Calculated properties

[GLLB-SC] In3AlP3As (P3m1), +1.5% uniaxial strain along [0001], other dimensions held: directionally averaged hole effective mass (harmonic mean) = 0.208 mₑ
[DFT (PBEsol)] trigonal ordered Cs0.5Li1.5O (No. 164) (remark: doubtful): directionally averaged hole effective mass (harmonic mean) = 4.747 mₑ
[r2SCAN meta-GGA] tetragonal SnZrBa2O6 (No. 123) (remark: doubtful): directionally averaged hole effective mass (harmonic mean) = 1.395 mₑ
[DFT (PBEsol)] tetragonal ordered Ge2.5Si0.5N4 (No. 82), +2.4% (001) biaxial strain (remark: doubtful): directionally averaged hole effective mass (harmonic mean) = 1.473 mₑ
[BLYP+D3(BJ)] orthorhombic Sb2Te3 (antimony telluride) (No. 62): directionally averaged hole effective mass (harmonic mean) = 0.744 mₑ; vs experiment: Sb2Te3 (R-3m): hole mass 0.34 m_e (300 K)
[r2SCAN meta-GGA] monoclinic SiO2 (silica) (No. 5) (remark: doubtful): directionally averaged hole effective mass (harmonic mean) = 4.685 mₑ
[DFT (PBEsol)] monoclinic AlGaIn2O6 (No. 8) (remark: doubtful): directionally averaged hole effective mass (harmonic mean) = 0.770 mₑ
[r2SCAN meta-GGA] monoclinic Cd4SSeTe2 (No. 6): directionally averaged hole effective mass (harmonic mean) = 0.239 mₑ
[DFT (PBE)] anduoite (ruthenium diarsenide), uniaxial strain ∥ [010]: +1.5%: directionally averaged hole effective mass (harmonic mean) = 0.278 mₑ, total energy per atom referenced to zero strain = 3.892 meV per atom, stress along the uniaxial loading direction (positive for tension) = 4.743 GPa
[DFT (PBEsol)] orthorhombic PbCsBr2I (No. 38), uniaxial strain ∥ [100]: -1.5%: directionally averaged hole effective mass (harmonic mean) = 0.185 mₑ, total energy per atom referenced to zero strain = 1.121 meV per atom, stress along the uniaxial loading direction (positive for tension) = -0.532 GPa
[DFT-LDA] orthorhombic Pb2ZrTiO6 (PZT 50/50) (No. 25), uniaxial strain ∥ [001]: -2% (remark: doubtful): directionally averaged hole effective mass (harmonic mean) = 0.529 mₑ
[DFT (PBEsol)] elpasolite cesium sodium yttrium chloride, 0.5 GPa (remark: doubtful): directionally averaged hole effective mass (harmonic mean) = 1.691 mₑ